First-principles data

r²SCAN+rVV10 run on (101)-oriented alpha-cristobalite SiO₂ with 4.9 Q3 Si-OH surface sites per nm², loss peak (mostly the antisymmetric Si-O stretch of O bonded to two Si) in the infrared difference spectrum (after less before, reacting groups only, field normal to the surface, 20 cm-1 line width) of the step O-SiMe3* + AlMe3 → O-AlMe2* + SiMe4 (earlier: SiMe3(NMe2) binds at O-H and loses NMe2 as HNMe2), supercell cross-section 1.6 nm² (remark: such values missed their lab check in r2SCAN+rVV10; the product may have lower forms) finished: harm. freq. = 1083 cm⁻¹